Computed values

Task: estimate the LDA+U result for monoclinic HfTiV2O8 [Pm] (remark: doubtful: it includes the strain energy of another functional's geometry).
Answer: excess enthalpy over a mechanical mixture of Pmc21 TiVO4 and Pmc21 HfVO4 0.447 meV atom⁻¹